tetragonal Sr3ZnN2O (P4/mmm, #123) by MACE-MPA-0+D3(BJ) (machine-learned potential) -> C44 23.91 GPa, Poisson's ratio (Voigt–Reuss–Hill average) 0.282, polycrystalline longitudinal elastic wave velocity vl 4.981 km/s, polycrystalline shear wave velocity 2.745 km/s, Debye characteristic temperature from elastic data 347.3 K
monoclinic Cu2CdSiS2Te2 (C2, #5) by HSE -> cell volume per atom 23.5 Å³ per atom
rhombohedral CsScTe2 (R-3m, #166) by r²SCAN -> calculated electronic band gap 1.17 eV
rhombohedral MgSc2C (R-3m, #166), using the MgSc2O cell parameters by HSE -> density of states within about 0.2 eV of the Fermi energy 0.444 states/eV per atom, avg. Fermi velocity vF 2.887 10⁵ m/s